Calculated properties

orthorhombic Zn<sub>8</sub>SeTe<sub>7</sub> in Pmm2, #25
functional: r²SCAN
cell volume per atom: 28 Å^3/atom

Mn4Co2SiGe in P-4m2
functional: GGA-PBEsol
cell volume per atom: 11 Å^3/atom